We ran r²SCAN on AlTi₆C₄ (space group Cmcm, No. 63) and found that its D_calc is 4.53 g/cm³, its energy relative to competing phases is 54 meV per atom, its atomisation energy per atom is 6.49 eV per atom and its total density of states (TDOS) at E_F is 0.41 per eV per atom.
When Ge₃SiTe₄ (space group Pmn2₁, No. 31) is calculated with r2SCAN+rVV10, the D_calc is 5.99 g/cm³, the energy relative to competing phases is 110 meV per atom and the atomisation energy per atom is 3.34 eV per atom.
When Si₂Se (space group Pmmn, No. 59) is calculated with r2SCAN+D4, the D_calc is 3.37 g/cm³ and the energy relative to competing phases is 162 meV per atom.
We ran r2SCAN+rVV10 on PbAgBr₃ (space group R3c, No. 161) and found that its D_calc is 5.92 g/cm³, its energy relative to competing phases is 36 meV per atom and its atomisation energy per atom is 2.91 eV per atom.
When Bi₂TmO₄Br (space group P4/mmm, No. 123) is calculated with r²SCAN, the D_calc is 8.86 g/cm³ and the energy relative to competing phases is -56 meV per atom.
We ran r2SCAN+rVV10 on AgK₂As (space group Cmcm, No. 63) and found that its D_calc is 3.74 g/cm³, its energy relative to competing phases is -40 meV per atom and its atomisation energy per atom is 2.51 eV per atom.
When Ga₂GeTe (space group I4̄2d, No. 122) is calculated with r²SCAN, the D_calc is 5.32 g/cm³, the energy relative to competing phases is -19 meV per atom and the atomisation energy per atom is 3.20 eV per atom.
When In₂CdRh₄Ti (space group I4/mmm, No. 139) is calculated with r²SCAN, the D_calc is 10.47 g/cm³, the energy relative to competing phases is 62 meV per atom, the atomisation energy per atom is 4.58 eV per atom and the total density of states (TDOS) at E_F is 0.48 per eV per atom.
We ran r2SCAN+rVV10 on Ag₂CeTl₂Te₄ (space group C2/m, No. 12) and found that its D_calc is 7.77 g/cm³, its energy relative to competing phases is 2 meV per atom and its atomisation energy per atom is 3.49 eV per atom.
We ran r2SCAN+rVV10 on GeTe₂ (space group I4̄2d, No. 122) and found that its D_calc is 5.36 g/cm³, its energy relative to competing phases is 25 meV per atom and its atomisation energy per atom is 3.04 eV per atom.
When In₈Zr₁₆N₇F (space group P3̄m1, No. 164) (spin-paired calculation) is calculated with r²SCAN, the D_calc is 7.35 g/cm³, the atomisation energy per atom is 5.71 eV per atom and the total density of states (TDOS) at E_F is 0.449 per eV per atom.
We ran r²SCAN on HfSc₅N₆ (space group C2/m, No. 12) and found that its D_calc is 5.92 g/cm³, its atomisation energy per atom is 6.79 eV per atom and its total density of states (TDOS) at E_F is 0.12 per eV per atom.
We ran r2SCANh on RuGa₁₅Zn₈O₃₂ (space group R3̄m, No. 166) and found that its D_calc is 6.29 g/cm³ and its energy relative to competing phases is 6 meV per atom.
When MgGa2SnN4 (space group Pc) is calculated with r2SCAN+rVV10, the D_calc is 5.63 g/cm³ and the atomisation energy per atom is 4.44 eV per atom.
We ran r²SCAN on Sr2BiVO6 (space group Cmc21) and found that its D_calc is 5.33 g/cm³, its energy relative to competing phases is -2 meV per atom and its atomisation energy per atom is 5.42 eV per atom.
We ran optB86b-vdW on BiLaO₂I₂ (space group P4mm, No. 99) and found that its D_calc is 6.90 g/cm³ and its energy relative to competing phases is 20 meV per atom.